## HfRe2 (P63/mmc), (10-10) surface, 9.0 Å film
optB88-vdW results
DOS near E_F (about ±0.2 eV): 0.972 states/eV per atom

## Pd3In, film, in (100) orientation,, ~8 Å thick ({110} of the parent tetragonal lattice), outermost In replaced by Mg
PBEsol results
DOS near E_F (about ±0.2 eV): 0.725 states/eV per atom

## (001)-oriented rock-salt lanthanum monosulfide surface (No. 225), d_slab = 5.8 Å
PBE+SOC results
DOS near E_F (about ±0.2 eV): 0.449 states/eV per atom

## (100)-oriented monoclinic WTi5C6 surface (No. 12), d_slab = 19.2 Å
PBE results
DOS near E_F (about ±0.2 eV): 0.249 states/eV per atom

## (001)-oriented orthorhombic platinum silicide surface (No. 62), d_slab = 11.9 Å
PBEsol results
DOS near E_F (about ±0.2 eV): 0.297 states/eV per atom

## NiSi2 (Fm-3m), (111) surface, 12.4 Å film
PBEsol results
DOS near E_F (about ±0.2 eV): 0.316 states/eV per atom

## TiCoNi2Al2 (P3m1), (11-20) surface, 4.1 Å film
vdW-DF2 results
DOS near E_F (about ±0.2 eV): 0.904 states/eV per atom

## (001)-oriented tetragonal LuNi4P2 surface (No. 136), d_slab = 3.5 Å
PBEsol results
remark: doubtful
DOS near E_F (about ±0.2 eV): 0.768 states/eV per atom

## Zr2N (P42/mnm), (001) surface, 8.2 Å film
PW91 results
DOS near E_F (about ±0.2 eV): 0.877 states/eV per atom

## tetragonal TiNbO4 (No. 119)
PBEsol results
DOS near E_F (about ±0.2 eV): 0.571 states/eV per atom
spin polarization P close to the Fermi level: 56.57 %
largest local magnetic moment (spin contribution): 0.309 μ_B

## SnP (I4mm)
PBEsol+D3 results
DOS near E_F (about ±0.2 eV): 0.247 states/eV per atom
avg. Fermi velocity v_F: 13.70 10⁵ m/s

## (10-11)-oriented rhombohedral FePt2Ni2 surface (No. 166), d_slab = 9.1 Å
PBEsol results
DOS near E_F (about ±0.2 eV): 1.258 states/eV per atom
spin polarization P close to the Fermi level: -39.05 %
largest local magnetic moment (spin contribution): 2.781 μ_B

## TiAl2 (Cmmm), (100) surface, 5.9 Å film
PBEsol results
DOS near E_F (about ±0.2 eV): 0.706 states/eV per atom

## (010)-oriented orthorhombic W3Mo surface (No. 65), d_slab = 8.9 Å
PBEsol results
DOS near E_F (about ±0.2 eV): 0.699 states/eV per atom

## β-MoB2 (R-3m)
PBE results
DOS near E_F (about ±0.2 eV): 0.321 states/eV per atom

## cubic SnGe (No. 216)
PBEsol results
remark: doubtful
DOS near E_F (about ±0.2 eV): 0.064 states/eV per atom

## VNi2, film, in (001) orientation,, roughly 8 Å in thickness, outermost Ni sites occupied by Pt
r2SCAN results
DOS near E_F (about ±0.2 eV): 1.022 states/eV per atom

## (0001)-oriented trigonal Ni2In3 surface (No. 164), d_slab = 10.5 Å
LDA results
DOS near E_F (about ±0.2 eV): 0.454 states/eV per atom

## HfZrSe2Te2 (Pm)
PBE results
DOS near E_F (about ±0.2 eV): 0.203 states/eV per atom

## PtNiGeSi (Pmc21)
revPBE results
DOS near E_F (about ±0.2 eV): 0.278 states/eV per atom

## (001)-oriented monoclinic W2MoSi6 surface (No. 12), d_slab = 8.9 Å
WC results
DOS near E_F (about ±0.2 eV): 0.485 states/eV per atom

## (110)-oriented tetragonal CoNiAl2 surface (No. 123), d_slab = 8.2 Å
PBE results
DOS near E_F (about ±0.2 eV): 0.534 states/eV per atom
spin polarization P close to the Fermi level: 8.44 %
largest local magnetic moment (spin contribution): 0.361 μ_B

## (11-20)-oriented hexagonal hafnium monosilicide surface (No. 194), d_slab = 5.6 Å
PBEsol results
DOS near E_F (about ±0.2 eV): 1.075 states/eV per atom

## Pd2GeSi (Pmn21)
PBEsol results
DOS near E_F (about ±0.2 eV): 0.289 states/eV per atom

## (110)-oriented B2 CoFe surface (No. 221), d_slab = 10.0 Å
revPBE results
DOS near E_F (about ±0.2 eV): 0.615 states/eV per atom
spin polarization P close to the Fermi level: -45.20 %
largest local magnetic moment (spin contribution): 2.911 μ_B

## NbSnS2Se2 (Cm), sheet, 2 layers
PBE+D3(BJ) results
DOS near E_F (about ±0.2 eV): 0.427 states/eV per atom

## (010)-oriented orthorhombic WMoGe2Si2 surface (No. 38), d_slab = 7.0 Å
r2SCAN+SOC results
remark: doubtful
DOS near E_F (about ±0.2 eV): 0.628 states/eV per atom

## (311)-oriented rhodium metal surface, d_slab = 4.6 Å
PBE results
DOS near E_F (about ±0.2 eV): 1.978 states/eV per atom

## (001)-oriented tetragonal MnAu2 surface (No. 139), d_slab = 4.3 Å
PBEsol results
DOS near E_F (about ±0.2 eV): 0.411 states/eV per atom
spin polarization P close to the Fermi level: -22.34 %
largest local magnetic moment (spin contribution): 4.088 μ_B

## AlCu (P-6m2), (11-20) surface, 5.5 Å film
PBEsol results
remark: doubtful
DOS near E_F (about ±0.2 eV): 0.483 states/eV per atom

## (10-10)-oriented 1T-platinum ditelluride surface, d_slab = 10.5 Å
PBE results
DOS near E_F (about ±0.2 eV): 0.480 states/eV per atom

## NbWMo, film, in (010) orientation,, film thickness ~9 Å, plane indexed on the ordered lattice, Co replacing the outermost Mo atoms
revPBE results
DOS near E_F (about ±0.2 eV): 1.010 states/eV per atom
spin polarization P close to the Fermi level: -1.24 %
largest local magnetic moment (spin contribution): 1.020 μ_B